First-principles data

PBEsol run on V2MoMn in P4/mmm finished: volume = 13 Å³/atom
optB86b-vdW run on ordered Zr₀.₅Ti₀.₅Si in Amm2 finished: volume = 16 Å³/atom